Simulation summary

Compound & Space group & Case & Method & E$_{vac}$ − E$_{F}$ [eV] \\
\hline
IrNiSn$_{4}$(101) slab & P4/mmm & 10.9 Å slab & vdW-DF-C09 & 4.23 \\